Computed values

non-crystalline InGaZnO4, In atom (with a share of the trapped electrons; neighbours O at 2.10, 2.30 and 2.34 Å; nearest metal In at 2.82 Å; 2.56 Å from the defect) at interstitial H (charge -1; as a hydroxyl; nearest metals In at 2.5 Å, In at 2.5 Å, In at 2.6 Å, Zn at 2.9 Å and Ga at 3.1 Å) | r2SCAN ΔSCF (remark: not checked against measurements; a learned potential made the glass; metals trap two of the electrons, and in HSE06 such forms are almost never as stable as charge +1; includes a lasting rearrangement of the glass; without the cell's charged background, about 0.2 eV higher per unit of positive charge) | E_B(In 3d) − ⟨E_B(In 3d, defect-free film)⟩ -0.04 eV
amorphous In-Ga oxide (In:Ga = 3:1), In atom (with a share of the trapped electrons; neighbours O at 2.07, 2.14 and 2.15 Å; nearest metal In at 2.87 Å; 1.81 Å from the defect) at an O vacancy (charge 0; the missing O was bonded to 4 In; nearest metals In at 1.8 Å, In at 2.2 Å, In at 2.3 Å, In at 2.4 Å and Ga at 3.6 Å) | r2SCAN ΔSCF (remark: not checked against measurements; a learned potential made the glass) | E_B(In 3d) − ⟨E_B(In 3d, defect-free film)⟩ -0.32 eV
non-crystalline In2O3, In atom (neighbours O at 2.05, 2.14, 2.15, 2.35 and 2.55 Å; H at 1.84 Å; nearest metal In at 3.18 Å; 1.84 Å from the defect) at interstitial H (charge -1; as H on metal; nearest metals In at 1.8 Å, In at 2.0 Å, In at 2.8 Å, In at 3.2 Å and In at 3.3 Å) | LAK ΔSCF on r2SCAN geometries (remark: not checked against measurements; a learned potential made the glass; usually not the lowest form at this charge; without the cell's charged background, about 0.2 eV higher per unit of positive charge) | E_B(In 3d) − ⟨E_B(In 3d, defect-free film)⟩ -0.01 eV
amorphous InGaZnO_x (In/Ga/Zn molar ratio 3/1/1), In atom (with a share of the trapped electrons; neighbours O at 2.04, 2.06, 2.17 and 2.36 Å; nearest metal Ga at 2.66 Å; 1.77 Å from the defect) at an O vacancy (charge 0; the missing O was bonded to 3 In and 1 Ga; nearest metals Ga at 1.6 Å, In at 1.8 Å, In at 2.4 Å, In at 2.7 Å and In at 3.4 Å) | LAK ΔSCF on r2SCAN geometries (remark: not checked against measurements; a learned potential made the glass) | E_B(In 3d) − ⟨E_B(In 3d, defect-free film)⟩ -0.22 eV